DFT results

crystal  space group  theory  net magnetization [Bohr magnetons per atom]
MnPdGa  P6_3/mmc, #194  DFT (r2SCAN)  1.35
NaCa2Al6  I4_1/amd, #141  DFT (r2SCAN)  0.00